DFT results

compound; system; functional; remark; result
Si–H bond cleavage in the silicon cluster model Si(SiH3)2F-H by OH⁻ in aqueous solution; 3 further explicit waters, etchant at 1 mol/L, associative path; ωB97M-V/SMD//B3LYP-D4; this method missed its lab check; "Gibbs energy barrier at 25 °C (largest rise from the reactants or any minimum reached first) 52.7 kJ/mol; log10 of the Eyring rate per bond in s⁻¹ (25 °C, 1 mol/L of etchant) 3.6"
InN (indium nitride); point defect H_i, charge +1; r²SCAN; rough, as an atom is too loosely held to be harmonic; "on-site force constant of H (softest direction) 2.5 eV/Å²; on-site force constant of H (intermediate direction) 2.6 eV/Å²; on-site force constant of H (stiffest direction) 36.2 eV/Å²"